Calculations on a 2D slab of 2H-SnS$_{2}$ (3 layers) with HSE06 yield an E$_{vac}$ − E$_{VBM}$ of 7.25 eV. In the lab, SnS2 (P-3m1) shows an ionisation energy of 6.54 eV.

With PBEsol, we obtain for a rhombohedral Cd$_{2}$Zn$_{3}$S$_{3}$Se$_{2}$(11$\bar{2}$0) slab (#160) (5.9 Å film) an E$_{vac}$ − E$_{VBM}$ of 5.95 eV.

With HSE06@PBE, we obtain for a (001) film of HfZrO4 (about 8 Å thick ({101} on the underlying tetragonal axes)) an E$_{vac}$ − E$_{VBM}$ of 7.55 eV.

Calculations on the (11$\bar{2}$0) facet of trigonal AuYS$_{2}$ (gold yttrium sulfide) (#156) (4.4 Å film) with PBE yield an E$_{vac}$ − E$_{VBM}$ of 4.86 eV.